Computed values

Q: What does r2SCAN meta-GGA give for an O atom (bonded to 1 In, 1 Ga and 1 Zn; 3.48 Å from the defect) at interstitial H (charge -1; as H on metal; nearest metals In at 1.9 Å, Ga at 2.0 Å, Zn at 2.6 Å, Ga at 3.1 Å and Zn at 3.4 Å) in amorphous InGaZnO4 (remark: such values missed their lab check; a learned potential made the glass; usually not the lowest form at this charge; the sign means little, as η is near 1)?
A: The quadrupole coupling C_Q of ¹⁷O is 3.28 MHz and the field-gradient asymmetry η is 0.97.